DFT results

[HSE] YRhF₆ [R3̄, #148]: calculated electronic band gap = 4.49 eV
[PBEsol+SOC] KAg₃HfSe₄ [P4̄3m, #215]: heat of formation = -0.68 eV per atom
[PET-OMAD-S (machine-learned potential)] Sc₄AsSb₂Bi [P2/m, #10], -2.4% biaxial strain in the (001) plane (remark: without LO-TO splitting): maximum zone-center phonon frequency (no LO-TO splitting) = 266 1/cm
[OFR2] HfSi₇ [Fm3̄m, #225]: DOS within ~0.2 eV of EF = 0.383 states/eV per atom